rhombohedral LaInI (space group R-3m)
functional: r2SCAN meta-GGA
net magnetic moment: 0.00 μB/atom

orthorhombic CdTaF7 (space group Imma)
functional: r2SCAN meta-GGA
net magnetic moment: 0.00 μB/atom

monoclinic Cs2Ag2GeS4 (space group P2/c)
functional: r2SCAN meta-GGA
net magnetic moment: 0.00 μB/atom

tetragonal ZrTi2Si (space group I-4)
functional: r2SCAN meta-GGA
net magnetic moment: 0.00 μB/atom

SrTa4W3As2 (space group P4/mmm)
functional: r2SCAN meta-GGA
net magnetic moment: 0.00 μB/atom

monoclinic InHf2SbO8 (space group C2/m)
functional: r2SCAN meta-GGA
net magnetic moment: 0.00 μB/atom

La2MgTe4 (space group Fd-3m)
functional: r2SCAN meta-GGA
net magnetic moment: 0.00 μB/atom

CsK2NaV2O6F2 (space group P-3m1)
functional: r2SCAN meta-GGA
net magnetic moment: 0.00 μB/atom

orthorhombic BaFe2Al9H2 (space group Cmmm)
functional: r2SCAN meta-GGA
net magnetic moment: 0.00 μB/atom

orthorhombic LaThAu (space group Pnma)
functional: r²SCAN+rVV10
net magnetic moment: 0.05 μB/atom

RaAcI5 (space group P21/m)
functional: r²SCAN+rVV10
net magnetic moment: 0.00 μB/atom

tetragonal BaNi2As2 (space group I4/mmm)
functional: DFT (PBE)
net magnetic moment: 0.00 μB/atom

Zr2GaGeN (space group P3m1)
functional: r2SCAN meta-GGA
net magnetic moment: 0.00 μB/atom

KMgH2F (space group P4/mmm)
functional: r²SCAN+rVV10
net magnetic moment: 0.00 μB/atom

hexagonal ThIr3Ge2 (space group P6/mmm)
functional: r²SCAN+rVV10
net magnetic moment: 0.00 μB/atom

cubic LaPd3B (space group Pm-3m)
functional: r²SCAN+rVV10
net magnetic moment: 0.00 μB/atom